Computed values

| compound | system | method | remark | log10(kf/s⁻¹) at 400 °C starting from the adsorbed pre-reaction complex |
|---|---|---|---|---|
| bare anatase TiO2(101) | reaction H2O → OH* + H* (dissociative adsorption), 1.16 nm² cell | transition-state theory on RPBE//r2SCAN+rVV10 | r2SCAN+rVV10 missed its lab check on barriers | 8.4 |